Simulation summary

Compound & Symmetry & System & Functional & Remark & Result & lab value \\
\hline
MgBe2As2 & P-3m1 & - & DFT (LDA) & without LO-TO splitting & highest zone-center phonon frequency 489 cm⁻¹ & - \\
MnFePd3Ni3 & No. 99 & - & MACE-MPA-0 (machine-learned potential) & - & shear modulus (Hill average) 74.55 GPa; Young's modulus (Hill average) 195.0 GPa; elastic constant C11 232.0 GPa; elastic constant C12 126.6 GPa; elastic constant C13 144.5 GPa; elastic constant C33 225.4 GPa & - \\
η-AuSn4 & Ccce & - & PBEsol+D3(BJ) & doubtful: it includes the strain energy of another functional's geometry & formation energy -0.2 eV per atom & AuSn4 (η, Aea2): formation enthalpy = -38.7 kJ/mol (273 K) \\
hcp palladium & No. 194 & - & optB86b-vdW & - & elastic constant C13 133.7 GPa; elastic constant C33 279.3 GPa; elastic constant C44 29.44 GPa & - \\
Sc2YN3 & I4/mmm & on the lattice of Sc2InN3 & SevenNet-l3i5 (machine-learned potential) & - & elastic constant C44 125.9 GPa; Poisson's ratio (Hill average) 0.239; longitudinal speed of sound in a polycrystal 8.991 km/s; transverse speed of sound in a polycrystal 5.262 km/s; elastic Debye temperature 758.1 K & - \\
κ-AlCo3C & No. 221 & - & MACE-MPA-0 (machine-learned potential) & - & shear modulus (Hill average) 99.81 GPa; Young's modulus (Hill average) 259.6 GPa; elastic constant C11 419.0 GPa; elastic constant C12 116.0 GPa; elastic constant C44 75.03 GPa; Poisson's ratio (Hill average) 0.301 & - \\
Sn2SSe3 & No. 10 & ε_biax = +1.2% in the (001) plane & PBE+D3(BJ) & - & mean electron effective mass 0.29 electron masses & - \\
Sn3Ge5C2 & No. 44 & ε_biax = -3% in the (001) plane & revPBE+D3(BJ) & - & theoretical band gap 0.0 eV & - \\
WMoSSe3 & No. 8 & - & PET-OMat-S+D3(BJ) (machine-learned potential) & - & volume 19 Å³ per atom & - \\
Sr3Ti2SnO9 & P-3m1 & - & DFT-PBE & - & density 5.380 g/cm³; mean distance to the nearest neighbour 2.138 Å; lattice constant a 5.651 Å; lattice constant c 6.934 Å; mean distance from the Sr site to its 8 nearest neighbours 2.814 Å & - \\
NiAl6 & No. 166 & - & MS2 & - & density of states within about 0.2 eV of the Fermi level 0.388 states/eV per atom & - \\
Mo2SeTe3 & No. 156 & ε_biax = -2.25% in the (0001) plane & PBE+D3(BJ) & - & lattice constant a 3.362 Å; lattice constant c 13.58 Å; density 8.164 g/cm³; mean distance to the nearest neighbour 2.644 Å; shortest distance from Te to its first shell of neighbours 2.695 Å; longest distance from Te to its first shell of neighbours 2.707 Å & - \\
ZrSnS4 & No. 115 & - & DFT-PBE & doubtful & density of states within about 0.2 eV of the Fermi level 0.099 states/eV per atom & - \\
diaspore (HAlO2) & Pnma & - & HSE06@PBE & - & theoretical band gap 7.8 eV & - \\
indium(II) sulfide & - & 2D slab, uniaxially strained in-plane by +3.2%, normal to a shortest lattice vector, remaining dimensions unchanged & DFT-PBE & - & theoretical band gap 1.7 eV & - \\
Hf2ZrS3Se3 & - & 2D slab, uniaxial strain of +2% parallel to the shortest primitive vector & DFT-PBEsol & - & lattice constant a 3.737 Å; lattice constant b 18.93 Å; mean distance to the nearest neighbour 2.566 Å; height between the outermost atoms 3.168 Å; shortest distance from Hf to its first shell of neighbours 2.506 Å; longest distance from Hf to its first shell of neighbours 2.663 Å & - \\